r2SCAN+rVV10 predicts that antipolar orthorhombic (Pbca) ZrO2 doped with 6.25 cat.% Ca, charge-compensated by oxygen vacancies on 3.12% of the O sites (epitaxial constraint: polar phase (111), biaxial strain 0%, orientation of lowest energy for this phase, 1 SQS, Zr30Ca2O62) has a V per cation of 34.06 Å³ and an average in-plane normal stress, (σ_1 + σ_2)/2, tension positive of 0.4 GPa.

r2SCAN+rVV10 gives Pca2₁ HfO2 with 12.5% Y on cation sites, compensated by vacancies on 3.12% of O sites (epitaxial constraint: polar phase (001), biaxial strain -2%, orientation of lowest energy for this phase, 1 SQS, Hf28Y4O62) a V per cation of 33.63 Å³ and an average in-plane normal stress, (σ_1 + σ_2)/2, tension positive of -2.6 GPa.

r2SCAN+rVV10 predicts that magnesium and silicon co-doped AlN, hexagonal BN-like polymorph with planarity enforced, 8.33% and 8.33% of cation sites respectively (Al40Mg4Si4N48 SQS supercell, one configuration, coherent with wurtzite (0001) at +2% biaxial strain) has a V per cation of 18.71 Å³, a ratio of the c to the a lattice parameter of 1.355 and an average in-plane normal stress, (σ_1 + σ_2)/2, tension positive of -20.2 GPa.

r2SCAN+rVV10 predicts that scandium and phosphorus co-doped o-HfO2 (Pbcn), dopant contents 6.25% Sc and 6.25% P of cation sites (0 GPa, Hf28Sc2P2O64 quasirandom supercell, single configuration) has a V per cation of 34.99 Å³.

r2SCAN+rVV10 predicts that antipolar orthorhombic (Pbca) HfO2 with Sc on 6.25% of the cation sites and compensating vacancies on 1.56% of the O sites (clamped to the polar phase's (111) plane at 0% biaxial strain, in its own lowest orientation, one quasi-random Hf30Sc2O63 cell) has a V per cation of 33.05 Å³ and an average in-plane normal stress, (σ_1 + σ_2)/2, tension positive of 1.4 GPa.

r2SCAN+rVV10 gives rock salt ZnO with Sn on 2.08% of the cation sites and compensating vacancies on 2.08% of the cation sites (stress-free, one quasi-random Zn46SnO48 cell) a V per cation of 19.34 Å³.

r2SCAN+rVV10 gives the tetragonal (P42/nmc) phase of Hf0.5Zr0.5O2 with cation-site Gd on 12.5% of cation sites and anion-site F on 6.25% of anion sites (0 GPa, Hf14Zr14Gd4O60F4 quasirandom supercell, single configuration) a V per cation of 34.20 Å³.

r2SCAN+rVV10 predicts that B1-phase AlN with Li occupying 4.17% and Ta occupying 4.17% of cation sites (0 GPa, Al44Li2Ta2N48 quasirandom supercell, single configuration) has a V per cation of 16.79 Å³.

r2SCAN+rVV10 gives antipolar orthorhombic (Pbca) Hf0.5Zr0.5O2 doped with 3.12 cat.% Zn, charge-compensated by oxygen vacancies on 1.56% of the O sites (epitaxial constraint: polar phase (111), biaxial strain -2%, orientation of lowest energy for this phase, 1 SQS, Zr16Hf15ZnO63) a V per cation of 32.67 Å³ and an average in-plane normal stress, (σ_1 + σ_2)/2, tension positive of -6.7 GPa.

r2SCAN+rVV10 gives lithium and titanium co-doped AlN, hexagonal BN-like polymorph with planarity enforced, 8.33% and 16.7% of cation sites respectively (0 GPa, Al36Ti8Li4N48 quasirandom supercell, single configuration) a V per cation of 19.97 Å³ and a ratio of the c to the a lattice parameter of 1.237.

r2SCAN+rVV10 predicts that polar orthorhombic (Pca21) HfO2 with Be on 3.12% of the cation sites and compensating vacancies on 1.56% of the O sites ((111) film at -2% biaxial strain, one quasi-random Hf31BeO63 cell, uniform polarization reversal with oxygen crossing the cation planes, through Pbcm) has a volume per cation site (TS) of 31.76 Å³ and a calculated bandgap (at the transition state) of 3.72 eV.

r2SCAN+rVV10 predicts that Pca2₁ ZrO2 with 6.25% Ga on cation sites, compensated by vacancies on 1.56% of O sites (-3% biaxially strained (001) film, disorder represented by a single Zr30Ga2O63 SQS, concerted polarization flip via Pbcm as the oxygens pass between cations from one side of their plane to the other) has a volume per cation site (TS) of 32.27 Å³ and a calculated bandgap (at the transition state) of 3.83 eV.

r2SCAN+rVV10 predicts that polar orthorhombic (Pca21) ZrO2 with Lu on 6.25% of the cation sites and compensating vacancies on 1.56% of the O sites ((111) film at -2% biaxial strain, one quasi-random Zr30Lu2O63 cell, uniform polarization reversal with oxygen crossing the cation planes, through Pbcm) has a volume per cation site (TS) of 32.77 Å³ and a calculated bandgap (at the transition state) of 3.42 eV.

r2SCAN+rVV10 gives wurtzite Al0.67Sc0.33N containing 16.7 at.% yttrium relative to total cations ((0001) film, +2% biaxial strain, one Al24Sc16Y8N48 SQS, lowest-barrier unconstrained switching path found, 48 f.u.) a volume per cation site (TS) of 25.15 Å³, a c/a ratio in the transition-state geometry of 1.388 and a calculated bandgap (at the transition state) of 2.19 eV.

r2SCAN+rVV10 predicts that zinc blende GaN co-doped with 12.5% Sr and 12.5% Sn on the cation sites (0 GPa, Ga36Sr6Sn6N48 quasirandom supercell, single configuration) has a V per cation of 25.46 Å³.

r2SCAN+rVV10 predicts that Pca2₁ HfO2 with 12.5% La on cation sites, compensated by vacancies on 3.12% of O sites (epitaxial constraint: polar phase (111), biaxial strain +2%, orientation of lowest energy for this phase, 1 SQS, Hf28La4O62) (remark: the best-oriented polar phase is strongly distorted) has a V per cation of 35.24 Å³ and an average in-plane normal stress, (σ_1 + σ_2)/2, tension positive of 5.7 GPa.